First-principles data

* Al(C2H5)3 on the mixed aluminum/nickel-terminated NiAl (110) surface: optB88-vdW//rev-vdW-DF2 (remark: the same calculation in rev-vdW-DF2 missed its lab check on binding energies) adsorption free energy in the harmonic approximation at 200 °C and 10 Pa 0.18 eV, adsorption free energy in the harmonic approximation at 300 °C and 10 Pa 0.48 eV, adsorption free energy in the harmonic approximation at 400 °C and 10 Pa 0.76 eV
* SiH3I adsorbed on Si/Ti-terminated Ti5Si3(0001): RPBE//rev-vdW-DF2 (remark: the same calculation in rev-vdW-DF2 missed its lab check on binding energies; its magnetic state may differ from rev-vdW-DF2's; the program warned about an electronic state; an adsorbate has partly split) adsorption free energy in the harmonic approximation at 200 °C and 10 Pa -0.60 eV, adsorption free energy in the harmonic approximation at 300 °C and 10 Pa -0.34 eV, adsorption free energy in the harmonic approximation at 400 °C and 10 Pa -0.08 eV
* C6H6 on the Si-terminated (111) surface of C54-phase TiSi2: optB88-vdW//rev-vdW-DF2 (remark: the same calculation in rev-vdW-DF2 missed its lab check on binding energies) adsorption free energy in the harmonic approximation at 200 °C and 10 Pa 0.53 eV, adsorption free energy in the harmonic approximation at 300 °C and 10 Pa 0.75 eV, adsorption free energy in the harmonic approximation at 400 °C and 10 Pa 0.96 eV
* CF2CO on the (211) surface of iridium: optB88-vdW//rev-vdW-DF2 (remark: the same calculation in rev-vdW-DF2 missed its lab check on binding energies) adsorption free energy in the harmonic approximation at 200 °C and 10 Pa -1.81 eV, adsorption free energy in the harmonic approximation at 300 °C and 10 Pa -1.50 eV, adsorption free energy in the harmonic approximation at 400 °C and 10 Pa -1.20 eV